GGA-PBE predicts that ordered Ta0.5Nb0.5Ga3 [Cmme] (2/2 superlattice) has a density of 8.946 g/cm³, an avg. NN distance rNN of 2.704 angstrom, a lattice parameter a of 5.412 angstrom, a unit-cell edge length b of 8.774 angstrom, a lattice parameter c of 10.82 angstrom and an average distance from Nb to its 12 nearest neighbors of 2.842 angstrom.
GGA-PBEsol gives CuLiSb [P6_3mc] a density of 6.107 g/cm³, an avg. NN distance rNN of 2.634 angstrom, a lattice parameter a of 4.355 angstrom, a lattice parameter c of 6.365 angstrom and an average distance from Cu to its 7 nearest neighbors of 2.663 angstrom.
r²SCAN predicts that LaAl2SbO6 [P4/mmm] (1/1 superlattice) has a density of 6.427 g/cm³, an avg. NN distance rNN of 2.027 angstrom, a lattice parameter a of 3.760 angstrom, a lattice parameter c of 7.506 angstrom, an average distance from La to its 12 nearest neighbors of 2.665 angstrom and an average distance from Sb to its 12 nearest neighbors of 2.649 angstrom.
GGA-PBE predicts that ordered CuAl0.5In0.5O2 [P3m1] (1/1 superlattice) has a density of 5.706 g/cm³, an avg. NN distance rNN of 1.971 angstrom, a lattice parameter a of 3.314 angstrom, a lattice parameter c of 10.19 angstrom, an average distance from In to its 4 nearest neighbors of 2.370 angstrom and an average distance from Al to its 4 nearest neighbors of 1.899 angstrom.
r²SCAN gives MoGeSi [Cmmm] a density of 7.658 g/cm³, an avg. NN distance rNN of 2.619 angstrom, a lattice parameter a of 4.618 angstrom, a unit-cell edge length b of 8.006 angstrom, a lattice parameter c of 4.614 angstrom and an average distance from Mo to its 10 nearest neighbors of 2.661 angstrom.
GGA-PBEsol gives YScIn2Al2N6 [P3m1] (2 + 2 superlattice) a density of 6.188 g/cm³, an avg. NN distance rNN of 2.203 angstrom, a lattice parameter a of 3.176 angstrom, a lattice parameter c of 30.80 angstrom, an average distance from Sc to its 6 nearest neighbors of 2.229 angstrom and an average distance from Y to its 6 nearest neighbors of 2.325 angstrom.
GGA-PBE gives Hf2Zr2H7O [Cmm2] (1 + 1 superlattice) a density of 8.284 g/cm³, an avg. NN distance rNN of 2.077 angstrom, a lattice parameter a of 6.815 angstrom, a unit-cell edge length b of 6.832 angstrom, a lattice parameter c of 4.843 angstrom and an average distance from Zr to its 8 nearest neighbors of 2.108 angstrom.
GGA-PBE gives FeCoPt2Pd2Ni2 [Pmmm] (1 + 1 superlattice) a density of 12.80 g/cm³, an avg. NN distance rNN of 2.646 angstrom, a lattice parameter a of 3.648 angstrom, a unit-cell edge length b of 3.834 angstrom, a lattice parameter c of 7.745 angstrom and an average distance from Fe to its 12 nearest neighbors of 2.680 angstrom.
GGA-PBEsol gives Cu4O2SeS [P2] (1/1 superlattice) a density of 5.809 g/cm³, an avg. NN distance rNN of 2.039 angstrom, a lattice parameter a of 4.464 angstrom, a unit-cell edge length b of 4.456 angstrom, a lattice parameter c of 5.712 angstrom and a β angle of the conventional unit cell of 91.55 degrees.
GGA-PBEsol predicts that Fe2Co2PdPtNi2 [Pmmm] (2 + 2 superlattice) has a density of 11.37 g/cm³, an avg. NN distance rNN of 2.534 angstrom, a lattice parameter a of 3.573 angstrom, a unit-cell edge length b of 3.595 angstrom, a lattice parameter c of 14.75 angstrom and an average distance from Pd to its 12 nearest neighbors of 2.557 angstrom.
LDA predicts that Y2ScInN4 [R-3m] (1 + 1 superlattice) has a density of 6.417 g/cm³, an avg. NN distance rNN of 2.317 angstrom, a lattice parameter a of 3.327 angstrom, a lattice parameter c of 31.88 angstrom, an average distance from Sc to its 6 nearest neighbors of 2.291 angstrom and an average distance from In to its 6 nearest neighbors of 2.327 angstrom.
GGA-PBE predicts that ordered Ta0.5Nb0.5N [Imm2] (3/3 superlattice) has a density of 11.45 g/cm³, an avg. NN distance rNN of 2.226 angstrom, a lattice parameter a of 2.913 angstrom, a unit-cell edge length b of 2.914 angstrom, a lattice parameter c of 30.94 angstrom and an average distance from Nb to its 6 nearest neighbors of 2.243 angstrom.